Computed values

When the gas-phase dissociation FeCp⁺ → Fe⁺ + Cp is calculated with ωB97M-V//ωB97X-D3(BJ) (remark: not checked against measurements; a ground state's spin is unsure), the dissociation energy at 0 K is 3.92 eV.
When the dissociation of Ni(CO)2(NH3)⁺ into Ni(CO)(NH3) and CO⁺ in the gas phase is calculated with ωB97M-V//ωB97X-D3(BJ) (remark: not checked against measurements; unsure, as CCSD(T) disagrees; the double hybrid and the other functionals disagree), the dissociation energy at 0 K is 8.88 eV.
We ran ωB97M-V//ωB97X-D3(BJ) on the dissociation of MgCl(SH)⁺ into MgCl and SH⁺ in the gas phase (remark: not checked against measurements) and found that its dissociation energy at 0 K is 4.36 eV.
We ran ωB97M-V//ωB97X-D3(BJ) on the gas-phase dissociation ScCl3(NHMe2)⁺ (in loosely held pieces) → ScCl2(NHMe2) + Cl⁺ (remark: not checked against measurements) and found that its dissociation energy at 0 K is 8.80 eV.
We ran ωB97M-V//ωB97X-D3(BJ) on the unimolecular gas-phase decomposition of the rearranged GeOI monocation to GeI + O⁺ (remark: not checked against measurements) and found that its dissociation energy at 0 K is 9.83 eV.
We ran ωB97M-V//ωB97X-D3(BJ) on the gas-phase dissociation AlH(NEt2)⁻ → Al(NEt2) + H⁻ (remark: not checked against measurements) and found that its dissociation energy at 0 K is 2.03 eV.
When gas-phase elimination of atomic fluorine from RuF3(NH2)⁺ yielding RuF2(NH2)⁺ is calculated with ωB97M-V//ωB97X-D3(BJ) (remark: not checked against measurements), the dissociation energy at 0 K is 2.64 eV.
We ran ωB97M-V//ωB97X-D3(BJ) on the gas-phase dissociation AlMe2(StBu)⁻ → AlMe(StBu)⁻ + CH3 (remark: not checked against measurements) and found that its dissociation energy at 0 K is 2.15 eV.
When the gas-phase dissociation Sn(vinyl)⁺ → Sn⁺ + C2H3 is calculated with ωB97M-V//ωB97X-D3(BJ) (remark: not checked against measurements), the dissociation energy at 0 K is 3.00 eV.
When the gas-phase dissociation BiOCl⁺ → BiCl + O⁺ is calculated with ωB97M-V//ωB97X-D3(BJ) (remark: not checked against measurements), the dissociation energy at 0 K is 7.55 eV.
We ran ωB97M-V//ωB97X-D3(BJ) on the gas-phase dissociation In(allyl)⁻ → In + allyl⁻ (remark: not checked against measurements) and found that its dissociation energy at 0 K is 1.54 eV.
We ran ωB97M-V//ωB97X-D3(BJ) on the gas-phase dissociation RhCp(OH2)⁺ → Rh(OH2)⁺ + Cp (remark: not checked against measurements; a structure keeps a stray imaginary mode) and found that its dissociation energy at 0 K is 3.64 eV.
When the gas-phase dissociation TiOCl⁻ → TiCl⁻ + O is calculated with ωB97M-V//ωB97X-D3(BJ) (remark: not checked against measurements), the dissociation energy at 0 K is 7.14 eV.
We ran ωB97M-V//ωB97X-D3(BJ) on the gas-phase dissociation TaCl5(SMe2)⁺ (in loosely held pieces) → TaCl4(SMe2)⁺ + Cl (remark: not checked against measurements; DFT may falsely share the charge between the ion's pieces) and found that its dissociation energy at 0 K is 1.32 eV.
We ran ωB97M-V//ωB97X-D3(BJ) on SiH3⁻ loss from Sb(SiH3)3⁻ to form Sb(SiH3)2 in the gas phase (remark: not checked against measurements) and found that its dissociation energy at 0 K is 1.34 eV.
We ran ωB97M-V//ωB97X-D3(BJ) on the gas-phase dissociation IrBr(CO)⁻ → Ir(CO)⁻ + Br (remark: not checked against measurements; unsure, as CCSD(T) disagrees) and found that its dissociation energy at 0 K is 5.19 eV.
We ran ωB97M-V//ωB97X-D3(BJ) on the gas-phase dissociation ZrH3Cl⁺ (rearranged) → ZrH3 + Cl⁺ (remark: not checked against measurements) and found that its dissociation energy at 0 K is 9.97 eV.
We ran ωB97M-V//ωB97X-D3(BJ) on the gas-phase dissociation GeMe3(SMe)⁺ → GeMe2(SMe)⁺ + CH3 (remark: not checked against measurements) and found that its dissociation energy at 0 K is 1.31 eV.
When the gas-phase dissociation Rh(NMe2)2⁺ → Rh(NMe2) + NMe2⁺ is calculated with ωB97M-V//ωB97X-D3(BJ) (remark: not checked against measurements; a ground state's spin is unsure; spin-contaminated; the ion is taken intact, though it has a lower isomer), the dissociation energy at 0 K is 4.55 eV.
We ran ωB97M-V//ωB97X-D3(BJ) on the gas-phase dissociation Se(OH)(OMe)⁺ → Se(OH) + OCH3⁺ (rearranged) (remark: not checked against measurements) and found that its dissociation energy at 0 K is 1.09 eV.
When the gas-phase dissociation ScCl2(OiPr)⁻ → ScCl(OiPr) + Cl⁻ is calculated with ωB97M-V//ωB97X-D3(BJ) (remark: not checked against measurements), the dissociation energy at 0 K is 2.90 eV.
We ran ωB97M-V//ωB97X-D3(BJ) on the gas-phase dissociation SbH2(OiPr)⁻ → SbH(OiPr) + H⁻ (remark: not checked against measurements) and found that its dissociation energy at 0 K is 2.04 eV.
When the gas-phase dissociation HfCpMe3⁺ → HfMe3 + Cp⁺ is calculated with ωB97M-V//ωB97X-D3(BJ) (remark: not checked against measurements), the dissociation energy at 0 K is 4.71 eV.
When the gas-phase dissociation PdH⁺ → Pd + H⁺ is calculated with ωB97M-V//ωB97X-D3(BJ) (remark: not checked against measurements), the dissociation energy at 0 K is 7.05 eV.